Simulation summary

formula; system; method; remark; result
amorphous 1:2:1 indium-gallium-zinc oxide; In atom (bonded to 6 O at 2.03 to 2.58 Å), non-defective cell, melt-quench realization 3; r2SCAN; "such values missed their lab check, which had only other elements; a learned potential made the glass; the sign means little, as η is near 1"; "quadrupole coupling C_Q of ¹¹⁵In 313 MHz; field-gradient asymmetry η 0.99"
gallium zinc oxide (amorphous, 5 Ga per 1 Zn); "O atom (bonded to 2 Ga and 1 Zn; 3.64 Å from the defect) at an O vacancy (charge 0; the missing O was bonded to 2 Ga and 1 Zn; nearest metals Ga at 1.6 Å, Ga at 1.8 Å, Zn at 2.5 Å, Ga at 3.0 Å and Ga at 3.3 Å)"; LAK on r2SCAN geometries; "such values missed their lab check; a learned potential made the glass"; quadrupole coupling C_Q of ¹⁷O 5.09 MHz